DFT results

PBEsol gives Mn2CoPdNi4 (Pmmm) a DOS within ~0.2 eV of EF of 1.128 states/eV per atom, a spin polarization ratio near the Fermi energy of 16.73 % and a maximum site-projected spin moment of 3.016 μB.
PBEsol predicts that PtCuGa (F-43m) (constrained to the PtCuAl lattice) has a DOS within ~0.2 eV of EF of 0.415 states/eV per atom and an average Fermi velocity of 9.149 10⁵ m/s.
RPBE gives W5Ir (Cmmm) (at 7.5 GPa) a DOS within ~0.2 eV of EF of 0.863 states/eV per atom.
LDA predicts that cubic CoZrF6 (+2% isotropic strain within the (110) plane) has a DOS within ~0.2 eV of EF of 0.935 states/eV per atom, a spin polarization ratio near the Fermi energy of -100 % and a maximum site-projected spin moment of 2.685 μB.